formula, symmetry, case, functional, result
BaNiReO6, C2, -, r2SCAN+U, mean atomic spin moment of nickel including its induced spin density 1 Bohr magnetons
CsYZn₂Cl₈, R3̄, -, r2SCAN+rVV10 shifted to the HSE06 gap, "index of refraction at 589 nm for light polarized perpendicular to the c-axis 1.77; n (E ∥ c, λ = 589 nm) 1.78"
CsHS₃, P2₁, -, r2SCAN+rVV10 shifted to the HSE06 gap, direct absorption edge (α = 1 μm⁻¹) 3.12 eV; calculated absorption edge offset above E_g 0.31 eV; direct absorption edge (α = 10 μm⁻¹) 3.42 eV; α_direct at λ = 589 nm 0.00 per μm; ideal PCE at 0.5 μm absorber thickness (direct transitions only) 2.9 %
RbAcTiS₄, P2₁/m, -, r2SCAN+rVV10, hull distance 0.0 meV per atom; cohesive energy per atom 5.07 eV/atom; mass per unit volume 4.02 g/cm^3; formation energy per atom including spin-orbit coupling -1.937 eV/atom
Sc₃Hf₄N₈, C2/m, -, r2SCAN meta-GGA, average Bader charge of Sc 1.86 e; average Bader charge of Hf 2.30 e; average Bader charge of N -1.85 e
VMo2Al, P42/mmc, -, r2SCAN meta-GGA, average volume of vanadium atoms by Bader partitioning 12.1 Å^3; average volume of molybdenum atoms by Bader partitioning 18.3 Å^3; average volume of aluminum atoms by Bader partitioning 9.9 Å^3
Y₃Ag₃TiS₈, R3̄m, -, r2SCAN meta-GGA, Ti–S nearest-neighbor distance 2.49 angstrom; Y–S nearest-neighbor distance 2.72 angstrom; Ag–S nearest-neighbor distance 2.78 angstrom
NaPdIO₆, P312, -, r2SCAN meta-GGA, average volume of sodium atoms by Bader partitioning 8.6 Å^3; average volume of palladium atoms by Bader partitioning 11.1 Å^3; average volume of iodine atoms by Bader partitioning 8.8 Å^3; average volume of oxygen atoms by Bader partitioning 14.7 Å^3
AcInSn2Br8, P-1, -, r2SCAN+rVV10, atomic volume 37.0 Å3/atom
Cs₂Ag₂BaCl₆, C2/m, -, r2SCAN+rVV10 shifted to the HSE06 gap, "n (E ∥ c, λ = 589 nm) 1.70; refractive index at 589 nm for light polarized along b 1.71; refractive index at 589 nm normal to the bc plane 1.76"
Y₃SeO₇, C222₁, -, r2SCAN meta-GGA, orbital-resolved DOS at E_F for Y 4d (eV⁻¹ per Y atom) 0.035; orbital-resolved DOS at E_F for Se 4p (eV⁻¹ per Se atom) 0.066; orbital-resolved DOS at E_F for O 2p (eV⁻¹ per O atom) 0.15
YbCuBi, P63mc, -, r2SCAN meta-GGA, R at λ = 450 nm 58 %; R at λ = 550 nm 47 %; R at λ = 633 nm 42 %; R at λ = 650 nm 41 %
Bi₆SnO₁₂, R3̄, -, r2SCAN meta-GGA, total DOS at the Fermi energy calculated with SOC 0.46 per eV per atom
Mg₂RuPt₉, P4/mmm, -, r2SCAN meta-GGA, "relative change in magnetic moment per unit volumetric strain, (dM/M)/(dV/V) 2.36; bulk modulus 219 GPa"
Y₂HfO₅, Pnma, -, r2SCAN meta-GGA, modulus of rigidity (G) 75.2 GPa; Young's modulus E 195 GPa; negative ratio of transverse to axial strain 0.30; mass per unit volume 6.61 g/cm^3; bulk modulus 160 GPa; universal elastic anisotropy (A_U) 0.12
BaPd₂Sn, Pmmn, 119Sn Mössbauer spectrum, r2SCAN meta-GGA, isomer shift at Sn nuclei (CaSnO₃ or SnO₂ standard) 1.66 mm/s; nuclear quadrupole splitting of Sn -0.69 mm/s; principal EFG component V_zz at the Sn site 7.77 ×10²¹ V/m²; (V_xx − V_yy)/V_zz at the Sn site 0.67